First-principles data

r2SCAN gives CuInO(PO4) (space group Pnma) a modulus of rigidity of 54.7 GPa, a Young's modulus E of 146 GPa, a ν of 0.33, a D_calc of 5.07 g/cm³, a bulk modulus of 142 GPa and a universal anisotropy of 0.46.